Calculated properties

[r2SCAN on HSE06 geometries] monoclinic ZrO₂, Y–N defect pair (Y_Zr–N_O), charge +3, spin 1/2, on the O site with 3 Zr at a mean 2.09 Å, about C1 symmetry, nucleus: Zr with 7 O at 2.02 to 2.31 Å and 1 N at 2.62 Å, 2.62 Å from the atom with the most spin: ⁹¹Zr quadrupole coupling constant C_Q = 49.4 MHz, N↑ − N↓ in the atom's Voronoi cell = 0.001 electrons
[DD-PBE0 on HSE06 geometries] HfZrO₄ (space group Pc, no. 7), La–F defect pair (La_Zr–F_O), polar orthorhombic phase, Hf and Zr in alternate (001) planes, charge -1, spin 1/2, on the O site with 1 Hf and 2 Zr at a mean 2.11 Å, about C1 symmetry, nucleus: Zr with 7 O at 2.07 to 2.22 Å, 3.3 Å from the atom with the most spin (remark: not checked against measurements; this charge is never the stable one; the sign means little, as η is near 1): ⁹¹Zr quadrupole coupling constant C_Q = -11.0 MHz
[PBEsol on HSE06 geometries] tetragonal ZrSiO₄ (space group I4₁/amd, no. 141), H–H defect pair (Hᵢ–Hᵢ), charge -1, spin 1/2, about C1 symmetry, nucleus: Zr with 8 O at 2.19 to 2.33 Å and 1 H at 2.31 Å, with the most spin (remark: not checked against measurements; this charge is never the stable one): ⁹¹Zr quadrupole coupling constant C_Q = -35.9 MHz
[PBEsol on HSE06 geometries] β-Ga₂O₃, Zr–Li defect pair (Zr_Ga–Li_Ga), charge 0, spin 1/2, on the Ga site with 4 O at a mean 1.84 Å and the Ga site with 6 O at a mean 2.00 Å, about C1 symmetry, nucleus: Zr with 6 O at 1.92 to 2.29 Å, part of the defect, 4.48 Å from the atom with the most spin: ⁹¹Zr quadrupole coupling constant C_Q = -51.6 MHz, N↑ − N↓ in the atom's Voronoi cell = 0.000 electrons
[PBEsol on HSE06 geometries] monoclinic HfO₂, Zr–Si defect pair (Zr_Hf–Si_Hf), charge +1, spin 1/2, about C1 symmetry, nucleus: Zr with 7 O at 2.01 to 2.52 Å, part of the defect, 4.1 Å from the atom with the most spin: ⁹¹Zr quadrupole coupling constant C_Q = -62.0 MHz, N↑ − N↓ in the atom's Voronoi cell = 0.001 electrons
[r2SCAN on HSE06 geometries] alpha-Al₂O₃, H–Zr defect pair (Hᵢ–Zr_Al), charge -1, spin 1/2, about C1 symmetry, nucleus: Zr with 1 H at 1.77 Å and 6 O at 2.07 to 2.22 Å, part of the defect and with the most spin (remark: not checked against measurements): ⁹¹Zr quadrupole coupling constant C_Q = -47.0 MHz